DFT results

At the LAK on r2SCAN geometries level, a Ga atom (with a share of the trapped electrons; neighbours O at 1.88, 1.88 and 1.97 Å; nearest metal Zn at 2.51 Å; 1.41 Å from the defect) at an O vacancy (charge 0; the missing O was bonded to 2 Ga and 1 Zn; nearest metals Ga at 1.4 Å, Zn at 1.4 Å, Ga at 2.1 Å, Zn at 3.5 Å and Zn at 3.6 Å) in melt-quenched amorphous InGaZnO<sub>4</sub> (quench rate 3 K/ps) (remark: such values missed their lab check; a learned potential made the glass) shows a ⁷¹Ga quadrupole coupling C_Q (eQV_zz/h) of -24.1 MHz and a η<sub>Q</sub> of 0.80.